Simulation summary

reaction BC* → B* + C* on Al-terminated θ-CuAl2(001)
functional: rev-vdW-DF2
remark: the saddle has no imaginary mode on a rigid slab; the barrier may be too low, as DFT didn't follow the whole path
dTS(B-C), breaking bond: 2.72 Å
net Bader charge of the adsorbate at the transition state: -3.97 e
zero-point energy correction to the forward activation energy: -0.06 eV